DFT results

Ca2FeN2 in C2/m; HSE (remark: not the ground state; doubtful); calculated VBM–CBM gap: 0.50 eV
CdMgSTe in I-4m2, at 4 GPa; HSE; calculated VBM–CBM gap: 0.00 eV
In3AlSb4 in Amm2; SCAN0; calculated VBM–CBM gap: 1.35 eV
Nb2GeSTe in P3m1; MS2; calculated VBM–CBM gap: 0.00 eV
CoSn2 (cobalt distannide) in I4/mcm, +1.6% biaxial strain in the (100) plane; GGA-PBEsol; calculated VBM–CBM gap: 0.00 eV
Ba2Zn2Se3S in C2/m; HSE; calculated VBM–CBM gap: 2.80 eV
GaAs3Sb4Se4Te8 in Pm, on the lattice of In3GaSb4Se4Te8; HSE06+D3(BJ); calculated VBM–CBM gap: 0.25 eV
Cd5HgSTe5 in Pmm2; HSE; calculated VBM–CBM gap: 1.12 eV